1. RbTl2NbSe4 (space group I-42m), at p = 1 GPa: HSE06 a 7.868 Å, cell parameter along the c axis 8.261 Å, density 5.865 g/cm3, mean nearest-neighbour (NN) spacing 2.723 Å, distance from rubidium to the closest atom in its first coordination shell 3.454 Å, distance from rubidium to the furthest atom in its first coordination sphere 4.130 Å
2. Na3AuC4N4 (space group R3c): r2SCAN0 computed Eg^dir 6.677 eV
3. Cd2Mg2S3Se (space group Amm2): r²SCAN enthalpy of formation -1.21 eV per atom
4. Ca2IrAgN (space group P4/mmm): PBEsol mean atomic volume 18.7 Å³ per atom